First-principles data

RPBE gives a regular Si-O bond near the interface of SiO2 on Si0.5Ge0.5(001) strained to Si (0.8 Å into the amorphous SiO2 from interface 1, total charge 0, reaction: Si-O + H2 → Si-H + H-O) (remark: one path at one site in one model; not checked against measurements) a forward barrier of 3.03 eV, a reverse barrier of 0.64 eV and a reaction energy (final less initial state) of 2.39 eV.
HSE predicts that an As DB (neighbors: 2 Ga, 1 Al) near the Al2O3/GaAs(001) interface (As-terminated GaAs) (1.0 Å into the GaAs from interface 2, the lower As-terminated (001) face of GaAs against Al2O3, total charge -1, reaction: As-H + H in a bond of the channel → bare As + H2) (remark: one path at one site in one model; a route with other bond changes is lower; the bonds that change differ from those named; not checked against measurements) has a forward barrier of 1.06 eV and a reverse barrier of 1.10 eV.
HSE predicts that a near-interface O vacancy in SiO2/4H-SiC(11-20) (5.0 Å into the amorphous SiO2 from interface 1, total charge 0, reaction: Si-Si + H2 → Si-H + H-Si) (remark: one path at one site in one model; not checked against measurements) has a forward barrier of 1.92 eV, a reverse barrier of 3.05 eV and a reaction energy (final less initial state) of -1.13 eV.
HSE predicts that a Si dangling bond (backed by three Si, a centre of the Pb family) near the interface of Si(001)/SiO2 interface, model 3 (0.9 Å into the Si from interface 1, total charge 0, reaction: Si-H + HF → Si-F + H2) (remark: one path at one site in one model; not checked against measurements) has a forward barrier of 1.63 eV.
RPBE predicts that an unsaturated bond on a Ge atom bonded to three O atoms, close to the interface of GeO2 on Ge(001) (3.7 Å into the amorphous GeO2 from interface 2, total charge 0, reaction: Ge-H + NH3 → Ge-NH2 + H2) (remark: one path at one site in one model; the bonds that change differ from those named; more than one step, with one saddle converged; not checked against measurements) has a forward barrier of 1.48 eV.
RPBE predicts that a near-interface Si dangling bond with three Si back-bonds at HfO2/Si(001) (0.7 Å into the Si from interface 2, the lower (001) face of Si against HfO2, total charge 0, reaction: Si-H → bare Si + H on a nearby anion) (remark: one path at one site in one model; the same calculation in HSE06 missed its lab check) has a forward barrier of 1.09 eV, a reverse barrier of 0.78 eV and a reaction energy (final less initial state) of 0.30 eV.
r²SCAN gives an N dangling bond (backed by two Ga and one Al) near the interface of Si3N4 on the polar faces of Al0.25Ga0.75N (0.8 Å into the Al0.25Ga0.75N from interface 2, the N face, (000-1), of Al0.25Ga0.75N against Si3N4, total charge 0, reaction: N-H → bare N + H on a nearby anion) (remark: one path at one site in one model; not checked against measurements) a forward barrier of 1.72 eV, a reverse barrier of 0.84 eV and a reaction energy (final less initial state) of 0.88 eV.
HSE gives near-interfacial oxygen vacancy in the HfSiO4/Si(001) system (2.7 Å into the amorphous HfSiO4 from interface 1, the upper (001) face of Si against HfSiO4, total charge +1, reaction: H in the O vacancy → the vacancy + H on a nearby anion) (remark: one path at one site in one model; not checked against measurements) a forward barrier of 1.75 eV.